Simulation summary

(101)-oriented α-cristobalite SiO2 with surface concentrations of 2.4 × 10¹⁴ OSi(CH3)3/cm² and 2.4 × 10¹⁴ OH/cm², Si atom (in SiH2; bonded to 2 H, and to C and Si of the surface) of reacted SiH2 (turned into CH5Si (with CH3 from the slab, on Si)), coverage 0.61 per nm² / HSE06 ΔSCF on r2SCAN+rVV10 geometries (remark: not checked against measurements; one of several forms of this termination; other products may be lower) / Si 2p3/2 core-level shift with respect to Si bound to 2 H atoms in gaseous SiH2 -3.51 eV
ferroelectric orthorhombic hafnium(IV) oxide, substitutional Ta on the Hf site complexed with substitutional La on the Hf site, charge +1, spin 1/2, about C1 symmetry, nucleus: Ta with 7 O at 1.93 to 2.24 Å, part of the defect, 5.1 Å from the atom with the most spin / PBEsol on HSE06 geometries (remark: transition-metal guests' couplings missed their lab check; a lower, rearranged state exists; the electron may be partly the host's own; the isotropic part lacks core polarization) / tantalum-181 axial hyperfine constant (A∥ − a)/2 0.19 MHz
(2×2) phase of fcc-site O on Pt(111) at 1/4 ML coverage, C atom (in C5H4N; bonded to H, N and C) of reacted pyridine (split into C5H4N (on O and Pt) and H (on Pt)), coverage 0.94 per nm² / RPBE ΔSCF on r2SCAN+rVV10 geometries (remark: its lab check passed, but had no case like this; other products may be lower) / E_B(C 1s) (E_F = 0, calibrated to one experimental line) 284.61 eV
alpha-aluminum(III) oxide, substitutional F on the O site, net spin 0 μB at charge +1 and 1 μB at charge 0 / DFT-HSE06 (remark: one charge is never the lowest (negative U); such values missed their lab check) / relaxation energy in charge state +1, from the equilibrium geometry of charge state 0 2.54 eV / S (q = +1, from the q = 0 geometry) 42 / effective mode energy in charge state +1, one-dimensional +1/0 configuration coordinate 56 meV / effective mode energy in charge state 0, one-dimensional +1/0 configuration coordinate 47 meV / free-to-bound emission linewidth at 0 K (hole capture in charge state 0) 0.92 eV
4H-SiC (P63mc), Mg on Si's site next to interstitial O, 4H polytype, charge -2, on the Si site with 4 C at 1.88 to 1.89 Å and the C site with 4 Si at 1.88 to 1.90 Å, atom: C with 1 O at 1.42 Å, 2 Si at 1.76 Å and 1 Mg at 2.18 Å, 1.4 Å from the defect / PBEsol ΔSCF on r2SCAN geometries (remark: such values missed their lab check) / C 1s BE shift referenced to the same crystallographic site in the pristine host -1.02 eV / C 1s XPS chemical shift vs. the mean of all carbon sites in the defect-free crystal -1.05 eV
(111) surface of silicon with every outermost atom terminated by a single hydrogen atom, etch step (*Si)2SiI2 → the surface without it + SiI2(g) (SiI2 leaving; once the site has reacted with 1 HI), 1.15 nm² cell / r2SCAN+rVV10 (remark: the saddle may be that of another motion; so low a frequency is only rough) / ν_imag(TS) (lower bound) 28 cm^-1